- rhombohedral CdNi$_{2}$HfSb$_{2}$ in R3m, rhombohedral: PBEsol formation energy -0.42 eV/atom
- hexagonal Pb$_{3}$Ca$_{5}$ in P6$_{3}$/mcm, hexagonal: r2SCAN+rVV10 formation energy -0.67 eV/atom
- monoclinic SrSe$_{15}$O$_{31}$ in Pm, monoclinic: r2SCAN+rVV10 formation energy -0.87 eV/atom
- Cs2Bi2ZrSe6 in P-31m: r2SCAN+rVV10 formation energy -1.11 eV/atom
- tetragonal MnK$_{2}$As in P4/nmm, tetragonal: r²SCAN formation energy -0.47 eV/atom
- orthorhombic TiAg$_{2}$BaSe$_{4}$ in Pma2, orthorhombic: r²SCAN formation energy -1.13 eV/atom
- LiBaScSe3 in C2/m: vdW-DF3-opt2 formation energy -1.78 eV/atom
- rhombohedral AlNi$_{2}$KO$_{6}$ in R-3, rhombohedral: r2SCAN+rVV10 formation energy -1.79 eV/atom
- NbIrBe in Pnma: r²SCAN formation energy -0.58 eV/atom
- Li3Cu5Hf2S8 in P-42m: PBE formation energy -0.92 eV/atom
- tetragonal PtCs$_{2}$I$_{2}$Cl$_{4}$ in I4/mmm, tetragonal: r2SCAN+rVV10 formation energy -1.38 eV/atom
- Li3CoMnO5 in C2/m: r2SCAN+U formation energy -1.98 eV/atom
- orthorhombic ZnSiTe$_{3}$ in Pcca, orthorhombic: r2SCAN+rVV10 formation energy -0.21 eV/atom
- triclinic Ba$_{3}$Sb$_{2}$Te$_{6}$ in P-1, triclinic: r2SCAN+rVV10 formation energy -1.06 eV/atom
- orthorhombic AuAgS in Cmme, orthorhombic: r²SCAN formation energy -0.11 eV/atom
- orthorhombic Sr$_{3}$TeO$_{4}$I$_{2}$ in Amm2, orthorhombic: r2SCANh formation energy -2.34 eV/atom
- CHA-type SiO$_{2}$: r²SCAN formation energy -3.00 eV/atom [measured: SiO2 (alpha quartz, P3121): formation enthalpy = -910.94 kJ/mol]
- PdAu2I2Cl2 in P-1, #2: r2SCAN+rVV10 formation energy -0.28 eV/atom
- monoclinic ReBaO$_{3}$Cl$_{3}$ in P2$_{1}$, monoclinic: r2SCAN+rVV10 formation energy -2.04 eV/atom
- AgCuB2S4 in Pc: HSEsol formation energy -0.41 eV/atom
- monoclinic BeRe$_{2}$Si$_{3}$ in C2, monoclinic: r²SCAN formation energy -0.38 eV/atom
- cubic AlZnIrZr in F-43m, cubic: r2SCANh formation energy -0.79 eV/atom
- NaAgS in F-43m: r2SCAN+rVV10 formation energy -0.67 eV/atom
- monoclinic NiN$_{2}$H$_{6}$Cl$_{2}$ in C2/m, monoclinic: HSE06+D3 formation energy -0.74 eV/atom
- Pd2Cu5Sn in P4/mmm: r²SCAN formation energy -0.10 eV/atom
- rhombohedral LuOBr in R-3m, rhombohedral: r2SCAN+rVV10 formation energy -3.19 eV/atom
- AgHg2AlSe4 in I-42m: r2SCAN+rVV10 formation energy -0.47 eV/atom
- CrSbO4 in I41md: PBE formation energy -1.61 eV/atom
- hexagonal YKP$_{2}$O$_{6}$ in P6$_{3}$/mmc, hexagonal: r²SCAN formation energy -2.79 eV/atom
- NaCrAs in P4/nmm: r²SCAN formation energy -0.44 eV/atom
- orthorhombic InBa$_{2}$BSe$_{5}$ in Pmm2, orthorhombic: r²SCAN formation energy -1.29 eV/atom
- tetragonal MoVCoO$_{6}$ in P-42$_{1}$m, tetragonal: r²SCAN formation energy -2.06 eV/atom